First-principles data

Compound & Symmetry & Case & Theory & Remark & Defect level E(-1/-2) − E$_{v}$ in the most stable orientation, uniaxially stressed along [110] to -1% strain [eV] \\
\hline
diamond-cubic Ge & Fd-3m & Co on Ge's site, in its lowest form at each charge & HSE06 hybrid DFT & it may have changed its form & 0.277 \\